DFT results

Cl4MgTl2 (space group C2/m), (010) surface, 9.5 Å thick by HISS -> calculated band gap 4.9 eV
Ca2W2N5 (space group C2/m), (001) surface, 11.4 Å film by r²SCAN+SOC -> work function 2.7 eV
GeRh2Zn (space group P4/mmm), cobalt at the rhodium position (Co_Rh), site fraction 1/16 by r²SCAN+rVV10 -> substitution energy 1.2 eV
La3O7Rh (space group Cmcm) by PBEsol -> bulk modulus 122 GPa
AuBaNiP (space group P4/nmm), (100) surface, 5.8 Å thick by PET-OMat-S (machine-learned potential) -> surface energy 0.7 J/m2
Se (space group P3121), beryllium at a substitutional site (Be_Se), x_Be = 3.7% by rev-vdW-DF2 -> lattice constant a 4.169 Å, lattice constant c 5.094 Å, mean distance from the doped site to its 2 nearest neighbours 2.080 Å, change in volume per atom 1.342 %
PtNb2Se6 (space group C2/m) by r²SCAN+D3(BJ) -> density of states within about 0.2 eV of the Fermi level 0.174 states/eV per atom
Cd5S6SeZn2 (space group R3m), neutral zinc on the cadmium site (Zn_Cd) (site 3 of 5), 42 atoms per supercell, pure elements as reference by MACE-MPA-0 (machine-learned potential) -> defect formation energy -0.3 eV
epsilon-Cu3Sn (space group Pmmn), (001) surface, 9.6 Å film by r²SCAN+SOC -> work function 4.4 eV
D022 Al3Nb (space group I4/mmm), beryllium at the aluminum position (Be_Al) (site 1 of 2), x_Be = 16.7% by r²SCAN -> lattice constant a 3.762 Å, lattice constant c 8.582 Å, mean distance from the doped site to its 12 nearest neighbours 2.784 Å, change in volume per atom -3.681 %
Ga5N2P3 (space group Imm2), (100) surface, 3.6 Å film by HSE06 -> electron affinity 3.3 eV
As3La8NP3 (space group R-3m), neutral phosphorus vacancy defect (Vac_P), 30 atoms per supercell, pure elements as reference by PET-OMat-S (machine-learned potential) -> defect formation energy 3.5 eV
ordered ZnSe0.5Te0.5 (space group Pmm2) by HSE06 -> calculated widest gap near the Fermi level 1.741 eV, calculated gap between filled and empty levels 1.741 eV; vs experiment: ZnSe0.5Te0.5 (alloy, F-43m): band gap 2.12 eV
Fe6PtPdNi2 (space group P4mm) by r²SCAN -> volume 12 Å³/atom
CrGeZr (space group P-62m), (10-10) surface, 17.5 Å thick by HSE06 (remark: doubtful) -> work function 3.7 eV
InAl2As3 (space group Cc), (010) surface, 12.3 Å film by PBEsol -> ionization energy 5.2 eV